HISS run on substitutional fluorine impurity (F_O) in low-density (4.75 g cm⁻³) amorphous InGaZnO₄, at an O site originally bonded to In at 2.11 Å, In at 2.14 Å, In at 2.26 Å (remark: a learned potential made the glass; not checked against measurements; one site in one model) finished: reaction energy ΔE for V_O (charge 0) + ½F₂ → filled site (charge +1) with EF at the conduction band minimum (negative if favourable) = -4.19 eV, reaction energy ΔE for V_O (charge +2) + ½F₂ → filled site (charge +1) with EF at the conduction band minimum (negative if favourable) = -5.91 eV